First-principles data

With rigid-ion Morse (force field), we obtain for Mg₄SnSiO₈ [P3m1] (+2% uniaxial strain along [1-100]) an atomic volume of 12 Å^3/atom. With DFT-PBEsol, we obtain for Pb₄Zn₂Se₃Te₃ [C2/m] an atomic volume of 28 Å^3/atom. With DFT-PBEsol, we obtain for Ta₂Nb₄As₃Bi₃ [Cm] (+3% biaxial strain in the (100) plane) an atomic volume of 20 Å^3/atom. With DFT-r2SCAN, we obtain for NbW₇ [P4/mmm] an atomic volume of 16 Å^3/atom. Calculations on Y₂TaN₃O [Immm] (at 15 GPa) with DFT-HSE06 yield an atomic volume of 13 Å^3/atom. With DFT-PBEsol, we obtain for VW₅Sn₂ [P-4m2] an atomic volume of 16 Å^3/atom. With DFT-PBEsol, we obtain for Cs₂O₈IBr [I-4m2] an atomic volume of 21 Å^3/atom. Calculations on InGa₄P₂N₂Sb [Cm] with PET-OMAD-S (machine-learned potential) yield an atomic volume of 18 Å^3/atom. With DFT-r2SCAN, we obtain for Na₂Ag₂GeSn [P-6m2] an atomic volume of 21 Å^3/atom. With DFT-PBEsol, we obtain for La₂AlSi [Amm2] an atomic volume of 26 Å^3/atom. With DFT-r2SCAN, we obtain for La₂VNiO₆ [R-3] (remark: not the ground state) an atomic volume of 12 Å^3/atom. Calculations on Hg₂Mg₅S₇ [I-4m2] with DFT-PBEsol yield an atomic volume of 23 Å^3/atom.